DFT results

According to ωB97M-V//r2SCAN+rVV10, the reaction Hf* + 4 F* + 4 CH3SH(g) → Hf vacancy + Hf(SCH3)4(g) + 4 HF(g) at a top Hf atom (originally bonded to 6 F; already out on the surface, 6.3 Å from its lattice site) on fluorinated m-HfO2(-111) with 18.3 F/nm² (in a rebuilt form of the surface, 1.31 nm² cell) (remark: r2SCAN+rVV10 missed its lab check on which materials etch; the surface has many rebuilt forms, and lower ones may exist; the surface is metastable, as it has a lower form) has an overall reaction energy per atom removed of 6.30 eV.
At the ωB97M-V//r2SCAN+rVV10 level, the reaction Sr* + 2 F* + 2 CH3OH(g) → Sr vacancy + Sr(OCH3)2(g) + 2 HF(g) at a top Sr atom (originally bonded to 7 F) on (111) surface of SrF2 (1.29 nm² cell) (remark: r2SCAN+rVV10 missed its lab check on which materials etch) shows an overall reaction energy per atom removed of 8.28 eV.
According to rev-vdW-DF2//r2SCAN+rVV10, the reaction In* + 3 F* + 3 Hacnac(g) → In vacancy + In(acnac)3(g) + 3 HF(g) (acnac = 4-iminopent-2-en-2-olate) at a top In atom (originally bonded to 6 F) on (01-12) surface of InF3 (1.17 nm² cell) (remark: r2SCAN+rVV10 missed its lab check on which materials etch) has an overall reaction energy per atom removed of 3.43 eV.
According to r2SCAN+rVV10, the reaction Mg* + 2 F* + C2H6(g) → Mg vacancy + MgF(C2H5)(g) + HF(g) at a top Mg atom (originally bonded to 5 F) on (110) surface of MgF2 (1.58 nm² cell) (remark: this method missed its lab check on which materials etch) has an overall reaction energy per atom removed of 8.43 eV.
At the RPBE//r2SCAN+rVV10 level, the reaction Ga* + 3 F* + 3 Zn(C2H5)2(g) → Ga vacancy + Ga(C2H5)3(g) + 3 ZnF(C2H5)(g) at a top Ga atom (originally bonded to 5 F) on GaF3 in the amorphous phase (1.39 nm² cell) (remark: r2SCAN+rVV10 missed its lab check on which materials etch; one site of one small amorphous model) shows an overall reaction energy per atom removed of 1.00 eV.
According to ωB97M-V//r2SCAN+rVV10, the reaction Zr* + 4 F* + 3 Hhfac(g) → Zr vacancy + ZrF(hfac)3(g) + 3 HF(g) at a top Zr atom (originally bonded to 6 F) on ZrF4 in the amorphous phase (1.39 nm² cell) (remark: r2SCAN+rVV10 missed its lab check on which materials etch; one site of one small amorphous model) has an overall reaction energy per atom removed of 2.34 eV.
According to RPBE//r2SCAN+rVV10, the reaction Zn* + 2 F* + Si(CH3)3(OCH3)(g) → ZnF(OCH3)(g) + SiF(CH3)3(g) at the added Zn atom (originally bonded to 5 F) on ZnF2(110) with one added ZnF2 unit (1.65 nm² cell) (remark: r2SCAN+rVV10 missed its lab check on which materials etch) has an overall reaction energy per atom removed of 0.49 eV.
According to ωB97M-V//r2SCAN+rVV10, the etch reaction LaF3(s) + 3 NH3(g) → La(NH2)3(g) + 3 HF(g) of bulk LaF3 crystal (P-3c1) (remark: only r2SCAN+rVV10 has a lab check's verdict) has an overall reaction energy per atom removed of 9.39 eV.
At the RPBE//r2SCAN+rVV10 level, the reaction Ba* + 2 F* + 2 CO(g) → Ba vacancy + BaF2(CO)2(g) at a top Ba atom (originally bonded to 7 F) on BaF2(111) (1.48 nm² cell) (remark: not checked against measurements) shows an overall reaction energy per atom removed of 4.06 eV.
At the rev-vdW-DF2//r2SCAN+rVV10 level, the reaction Li* + F* + 2 CH3CN(g) → Li vacancy + LiF(CH3CN)2(g) at a top Li atom (originally bonded to 5 F) on (100) surface of LiF (1.18 nm² cell) (remark: not checked against measurements) shows an overall reaction energy per atom removed of 2.37 eV.
According to ωB97M-V//r2SCAN+rVV10, the reaction Al* + 3 F* + 2 CH3CN(g) → AlF3(CH3CN)2(g) at the added Al atom (originally bonded to 5 F) on α-AlF3(01-12) + 1 AlF3 (1.92 nm² cell) (remark: not checked against measurements) has an overall reaction energy per atom removed of 1.50 eV.
According to r2SCAN+rVV10, the etch reaction ScF3(s) + 2 NH3(g) → ScF(NH2)2(g) + 2 HF(g) of bulk ScF3 crystal (Pm-3m) has an overall reaction energy per atom removed of 6.45 eV.
At the HSE06-D3(BJ)//r2SCAN+rVV10 level, the reaction Cd* + 2 F* + H2(g) → Cd vacancy + CdHF(g) + HF(g) at a top Cd atom (originally bonded to 7 F) on (111) surface of CdF2 (1.50 nm² cell) (remark: r2SCAN+rVV10 missed its lab check on which materials etch) shows an overall reaction energy per atom removed of 4.03 eV.
According to r2SCAN+rVV10, the reaction Cu* + 2 Cl* + CNCH3(g) → Cu vacancy + CuCl2(CNCH3)(g) at a top Cu atom (originally bonded to 4 Cl) on CuCl2(001) (1.67 nm² cell) (remark: not checked against measurements; a lower magnetic state may exist) has an overall reaction energy per atom removed of 2.14 eV.
According to HSE06-D3(BJ)//r2SCAN+rVV10, the etch reaction YF3(s) + 2 CO(g) → YF3(CO)2(g) of bulk YF3 crystal (Pnma) (remark: only r2SCAN+rVV10 has a lab check's verdict) has an overall reaction energy per atom removed of 3.54 eV.
At the rev-vdW-DF2//r2SCAN+rVV10 level, the reaction Zr* + 4 F* + 2 Si(CH3)3(OCH3)(g) → ZrF2(OCH3)2(g) + 2 SiF(CH3)3(g) at the added Zr atom (originally bonded to 6 F) on (100) surface of β-ZrF4 with one ZrF4 unit added (1.54 nm² cell) (remark: r2SCAN+rVV10 missed its lab check on which materials etch) shows an overall reaction energy per atom removed of 1.10 eV.
At the ωB97M-V//r2SCAN+rVV10 level, the reaction Cu* + Br* + CO(g) → Cu vacancy + CuBr(CO)(g) at a top Cu atom (originally bonded to 3 Br) on (110) surface of CuBr (1.78 nm² cell) (remark: not checked against measurements; the whole slab distorted, so it may not be the real surface) shows an overall reaction energy per atom removed of 1.32 eV.
According to RPBE//r2SCAN+rVV10, the etch reaction MnCl2(s) + 2 HCOOH(g) → Mn(HCOO)2(g) + 2 HCl(g) of bulk MnCl2 crystal (R-3m) (remark: only r2SCAN+rVV10 has a lab check's verdict) has an overall reaction energy per atom removed of 1.49 eV.
According to rev-vdW-DF2//r2SCAN+rVV10, the reaction Zn* + 2 Cl* + 2 H(Me2amd)(g) → Zn vacancy + Zn(Me2amd)2(g) + 2 HCl(g) (Me2amd = N,N'-dimethylacetamidinate) at a top Zn atom (originally bonded to 4 Cl) on (100) surface of δ-ZnCl2 (1.82 nm² cell) (remark: r2SCAN+rVV10 missed its lab check on which materials etch) has an overall reaction energy per atom removed of 3.49 eV.
At the ωB97M-V//r2SCAN+rVV10 level, the reaction Sn* + 4 F* + 2 Htfac(g) → Sn vacancy + SnF2(tfac)2(g) + 2 HF(g) (tfac = trifluoroacetylacetonate) at a top Sn atom (originally bonded to 5 O and 1 F) on fluorinated rutile SnO2(110) surface with F coverage of 9.3 nm⁻² (1.29 nm² cell) (remark: r2SCAN+rVV10 missed its lab check on which materials etch; sensitive to the slab's thickness) shows an overall reaction energy per atom removed of 5.02 eV.
At the RPBE//r2SCAN+rVV10 level, the reaction Y* + 3 F* + 2 pyridine(g) → Y vacancy + YF3(py)2(g) (py = pyridine) at a top Y atom (originally bonded to 3 O and 3 F) on fluorinated (111) surface of cubic bixbyite Y2O3, 3.1 F atoms/nm² (1.94 nm² cell) (remark: not checked against measurements) shows an overall reaction energy per atom removed of 4.25 eV.
According to HSE06-D3(BJ)//r2SCAN+rVV10, the reaction Cu* + Cl* + 2 CNCH3(g) → Cu vacancy + CuCl(CNCH3)2(g) at a top Cu atom (originally bonded to 3 Cl) on (110) surface of CuCl (1.60 nm² cell) (remark: not checked against measurements; the whole slab distorted, so it may not be the real surface) has an overall reaction energy per atom removed of 0.07 eV.
At the ωB97M-V//r2SCAN+rVV10 level, the etch reaction SnF4(s) + N2H4(g) → SnF4(N2H4)(g) of bulk SnF4 crystal (I4/mmm) (remark: only r2SCAN+rVV10 has a lab check's verdict) shows an overall reaction energy per atom removed of 0.62 eV.
At the ωB97M-V//r2SCAN+rVV10 level, the reaction Al* + 3 HCl(g) + 2 NMe3(g) → Al vacancy holding 3 H + AlCl3(NMe3)2(g) at a top Al atom (originally bonded to 3 O) on bare α-Al2O3(0001) (1.37 nm² cell) (remark: not checked against measurements) shows an overall reaction energy per atom removed of -4.01 eV.
At the rev-vdW-DF2//r2SCAN+rVV10 level, the reaction Hf* + 4 F* + Si(CH3)3(OCH3)(g) → HfF3(OCH3)(g) + SiF(CH3)3(g) at the added Hf atom (originally bonded to 6 F) on HfF4(100) with one added HfF4 unit (1.52 nm² cell) (remark: r2SCAN+rVV10 missed its lab check on which materials etch) shows an overall reaction energy per atom removed of 1.22 eV.
According to rev-vdW-DF2//r2SCAN+rVV10, the etch reaction LaCl3(s) + 3 H2O(g) → La(OH)3(g) + 3 HCl(g) of bulk LaCl3 crystal (P63/m) (remark: only r2SCAN+rVV10 has a lab check's verdict) has an overall reaction energy per atom removed of 4.96 eV.
According to r2SCAN+rVV10, the reaction Hf* + 4 F* + 2 PMe3(g) → Hf vacancy + HfF4(PMe3)2(g) at a top Hf atom (originally bonded to 6 F) on HfOF2 in the amorphous phase (1.39 nm² cell) (remark: not checked against measurements; one site of one small amorphous model) has an overall reaction energy per atom removed of 1.17 eV.
At the ωB97M-V//r2SCAN+rVV10 level, the reaction Mg* + 2 Cl* + CH3COOH(g) → Mg vacancy + MgCl(CH3COO)(g) + HCl(g) at a top Mg atom (originally bonded to 5 Cl) on (10-14) surface of MgCl2 (1.56 nm² cell) (remark: r2SCAN+rVV10 missed its lab check on which materials etch) shows an overall reaction energy per atom removed of 3.14 eV.
At the RPBE//r2SCAN+rVV10 level, the reaction Cu* + 2 HCl(g) + 2 NH3(g) → Cu vacancy holding 2 H + CuCl2(NH3)2(g) at a top Cu atom (originally bonded to 3 O) on clean CuO(111) (1.39 nm² cell) (remark: not checked against measurements; another spin state is close in energy; its electronic state is in doubt; r2SCAN+rVV10 distorts this crystal's cell) shows an overall reaction energy per atom removed of -2.18 eV.
According to RPBE//r2SCAN+rVV10, the etch reaction CoCl2(s) + H2O(g) → CoCl(OH)(g) + HCl(g) of bulk CoCl2 crystal (R-3m) (remark: only r2SCAN+rVV10 has a lab check's verdict) has an overall reaction energy per atom removed of 1.54 eV.
At the HSE06-D3(BJ)//r2SCAN+rVV10 level, the reaction Ag* + Cl* + TMEDA(g) → Ag vacancy + AgCl(TMEDA)(g) (TMEDA = tetramethylethylenediamine) at a top Ag atom (originally bonded to 4 Cl) on (100) surface of AgCl (1.81 nm² cell) (remark: not checked against measurements; the whole slab distorted, so it may not be the real surface) shows an overall reaction energy per atom removed of 1.34 eV.
At the rev-vdW-DF2//r2SCAN+rVV10 level, the etch reaction 1/2 Cu2O(s) + CF3COOH(g) → Cu(CF3COO)(g) + 0.5 H2O(g) of bulk Cu2O crystal (Pn-3m) (remark: only r2SCAN+rVV10 has a lab check's verdict) shows an overall reaction energy per atom removed of 2.20 eV.